First-principles data

La2Pd6In in P-3m1, (10-11) surface, 3.9 Å film
functional: HSE06 hybrid DFT
E_vac − E_F: 2.95 eV

Nb3Te4 in P6_3/m, hexagonal, Cl dopant on a Te site (6-fold site), 1 out of 16
functional: WC
remark: doubtful: it includes the strain energy of another functional's geometry
ΔE_sub: -0.29 eV

LaNi6Cu6 in C2/m, monoclinic, Co dopant on a Ni site (12-fold site), 1 out of 12
functional: HSE06 hybrid DFT
remark: doubtful
ΔE_sub: -3.61 eV

Ta2Re2W3 in Cm, monoclinic
functional: DFT (PBEsol)
atomic volume: 15.8 Å^3/atom

NiAu2Zn2, film, in (001) orientation,, ~11 Å thick, indexed on the ordered crystal's axes, outermost Zn replaced by Li
functional: DFT-LDA
E_vac − E_F: 3.22 eV

Li3TaO4(010) surface in C2/m, monoclinic, d_slab = 4.6 Å
functional: HSE06 hybrid DFT
E_vac − E_CBM: 4.30 eV

Mg2AgInS4(010) surface in Cm, monoclinic, d_slab = 10.1 Å
functional: HSEsol
remark: doubtful: it includes the strain energy of another functional's geometry
specific surface energy: 0.52 J m⁻²

Hf3Nb3TiC7 in Cm, monoclinic, neutral Hf vacancy (site 3 of 3), 42 atoms per supercell
functional: MS0
electronic DOS in a window of about ±0.4 eV centered on the Fermi energy: 0.254 states/eV per atom

Ba2MgAg2 in P4/mbm, tetragonal, neutral Ag self-interstitial, 30 atoms per supercell
functional: r2SCAN meta-GGA
largest displacement of a host atom: 0.307 Å

Ba2SnTe3 in P-3m1, (11-20) surface, 4.8 Å film
functional: DFT-LDA
computed min. direct gap: 1.705 eV

Sr2PdCuAs2 in P-6m2, hexagonal
functional: r2SCAN+rVV10
remark: doubtful
electronic DOS in a window of about ±0.4 eV centered on the Fermi energy: 0.259 states/eV per atom

MnFe2Co2(001) surface in Fmmm, orthorhombic, d_slab = 9.9 Å
functional: DFT (PBEsol)
specific surface energy: 2.48 J m⁻²

YFBr2 in P6_3/mmc, hexagonal, freestanding sheet, 3 layers thick
functional: rev-vdW-DF2
ionization energy: 7.56 eV

Ni2Cu4Al(11-20) surface in R3m, rhombohedral, d_slab = 6.4 Å
functional: DFT (PBEsol)
specific surface energy: 1.88 J m⁻²

ZrTeS4, sheet
functional: DFT (PBEsol)
computed maximum gap around the Fermi energy: 1.233 eV
computed energy separation between the highest filled and lowest empty states: 1.233 eV

CoNiCu2 in P-6m2, hexagonal, Zn dopant on a Co site, doped with 12.5% zinc
functional: PBEsol+DMFT
largest persistent d-electron local moment in the paramagnet: 1.057 μ_B
largest instantaneous d-shell magnetic moment: 1.656 μ_B